Simulation summary

Q: What does r²SCAN with HSE06 band edges give for the C$_\text{N}$ defect in Li$_8$N$_2$Te [I4$_1$md] (at the allowed chemical potentials that minimize its formation energy)?
A: The defect formation energy with E$_F$ halfway between the VBM and CBM is 1.98 eV.

Task: estimate the HSE06 result for In on Si's site next to interstitial Ni in diamond cubic Si [Fd-3m] (remark: shallow levels aren't counted).
Answer: most positive stable charge state 1 e and most negative stable charge state -1 e

Q: What does r²SCAN with HSE06 band edges give for F on O's site in SrLaMgTaO6 [Pc] (site 2a at 0.0 0.48 0.79) (remark: further charges may be stable)?
A: The emission linewidth at 300 K for hole capture by the 0 charge state is 0.70 eV.

Q: What does r²SCAN with HSE06 band edges give for the V$_\text{Ti}$ defect in Rh$_2$Ti$_2$SbAs [Pm] (1b (0.63 0.5 0.88), allowed μ$_i$ giving the lowest defect E$_{form}$) (remark: further charges may be stable)?
A: The formation energy (charge -4, Fermi level at VBM) is 4.24 eV.

Q: What does r²SCAN+rVV10 with HSE06 band edges give for the H$_\text{i}$ defect in zinc-blende MgSe [F$\bar{4}$3m]?
A: The emission linewidth at 300 K for electron capture by the 0 charge state is 0.57 eV.

Task: estimate the r²SCAN with HSE06 band edges result for the Mg$_\text{Al}$ defect in Al$_2$ZnO$_4$ spinel [Fd$\bar{3}$m] (remark: further charges may be stable).
Answer: (0/−) level relative to the valence band maximum 1.07 eV and (0/−) level's depth below the conduction band minimum 4.92 eV

Task: estimate the r²SCAN+rVV10 result for the (100) surface of Hg2TeS [P-4m2] (ending in HgTe over HgS and, on the other side, ending in HgS over HgTe).
Answer: mean specific surface energy 0.27 J/m² and isotropic part of the mean tensile surface stress 0.3 N/m

Task: estimate the HSE06 result for the Sr$_\text{Hf}$–Sr$_\text{Hf}$ center in baddeleyite-type HfO$_2$ (remark: the host may rearrange around Sr_Hf–Sr_Hf(+1); a lower state of Sr_Hf–Sr_Hf(+1) may be missing; the host may rearrange around Sr_Hf–Sr_Hf(0)).
Answer: (+/0) level relative to the valence band maximum 0.69 eV and (+/0) level's depth below the conduction band minimum 4.99 eV

Q: What does r²SCAN with HSE06 band edges give for the F$_\text{O}$ defect in zircon-type YAsO$_4$ (remark: further charges may be stable)?
A: The emission linewidth at 300 K for hole capture by the -1 charge state is 0.73 eV.

Q: What does r²SCAN with HSE06 band edges give for Cl on O's site in Ge2SiO6 [C2/c] (site 8f at 0.25 0.05 0.71, in the growth that favours it most)?
A: The defect formation energy with E$_F$ halfway between the VBM and CBM is 1.20 eV.

Task: estimate the r2SCAN result for the (111) surface plane of strontium calcium copper oxide Sr$_3$CaCu$_4$O$_8$ [Pmmm] (outermost layer half a layer of SrO, subsurface CuO, SrO, CuO and CaO, from the bulk band edges).
Answer: CBM depth below vacuum 4.27 eV

Q: What does r2SCAN give for the neutral V$_\text{Sr}$ defect in Sr$_3$Si$_2$B$_6$O$_{16}$ [P$\bar{1}$] (lattice site 1a (0 0 0), μ_Sr at the Sr-rich limit)?
A: The energy of formation is 11.22 eV.

Q: What does r²SCAN with HSE06 band edges give for the C$_\text{Ta}$ defect in B-Ta$_2$O$_5$ [C2/c]?
A: The emission linewidth at 300 K for electron capture by the 0 charge state is 0.76 eV.

Q: What does HSE06 give for the (100) surface plane of indium aluminum arsenide InAl$_3$As$_4$ [P$\bar{4}$3m] (outermost layer Al (out of InAl), subsurface 2 As, from the bulk band edges)?
A: The ionization potential is 6.14 eV.

Task: estimate the r2SCAN result for the (0001) surface plane of cobalt gallium germanide Co$_3$GaGe$_2$ [P6/mmm] (outermost layer Co$_3$Ga, subsurface 2 Ge).
Answer: work function φ 4.93 eV

Q: What does HSE06 give for the Li$_\text{Cd}$ defect in magnesium mercury cadmium telluride MgHg$_2$CdTe$_4$ [I$\bar{4}$2m] (remark: further charges may be stable)?
A: The (+/−) level relative to the valence band maximum is 0.13 eV and the (+/−) level's depth below the conduction band minimum is 0.98 eV.